When the orthorhombic Au2Ag3(0 0 1) surface in Immm (film thickness 21.5 Å) is calculated with DFT (LDA), the WF is 4.54 eV.
We ran DFT (r2SCAN) on the tetragonal YCuBC(1 0 0) surface in P4/nmm (film thickness 5.3 Å) and found that its WF is 3.68 eV.
We ran optB88-vdW on the tetragonal Zr2Pt2AlBi(1 1 0) surface in I-42d (film thickness 8.9 Å) and found that its WF is 3.73 eV.
When the tetragonal Ti4CuZn(1 1 0) surface in P4/mmm (film thickness 4.1 Å) is calculated with optPBE-vdW, the WF is 4.21 eV.